{"formula": "Ga8SbAs7", "sg": "C2", "xc": "r²SCAN", "calculated electronic band gap [eV]": 0.77}
{"formula": "ThAgSbO", "sg": "P4/nmm", "xc": "HSE06", "calculated electronic band gap [eV]": 0.18}
{"formula": "Hf10C9", "sg": "P-1", "xc": "r²SCAN", "calculated electronic band gap [eV]": 0.00}
{"formula": "HgZnBr4", "sg": "I-4", "xc": "HSE06", "calculated electronic band gap [eV]": 3.20}
{"formula": "LaMoO5", "sg": "P21/c", "xc": "HSE06", "calculated electronic band gap [eV]": 3.73}
{"formula": "PtSn4Te2", "sg": "P-3m1", "xc": "r²SCAN", "calculated electronic band gap [eV]": 0.00}
{"formula": "Na3Ti3Mo4Si4N16", "sg": "P3m1", "xc": "r²SCAN", "calculated electronic band gap [eV]": 0.00}
{"formula": "Rb2HfO2(O2)", "sg": "C2/c", "xc": "HSE06", "calculated electronic band gap [eV]": 5.40}
{"formula": "Ba8Ti4O15(O2)", "sg": "P1", "xc": "HSE06", "calculated electronic band gap [eV]": 5.77}
{"formula": "KLiBa2B12Se2", "sg": "C2221", "xc": "HSE06", "calculated electronic band gap [eV]": 0.95}
{"formula": "Sr2ThSi4O12", "sg": "P4/nbm", "xc": "HSE06", "calculated electronic band gap [eV]": 6.41}
{"formula": "Na2Si4O9 (sodium tetrasilicate)", "sg": "P63/m", "xc": "HSE06", "calculated electronic band gap [eV]": 6.14}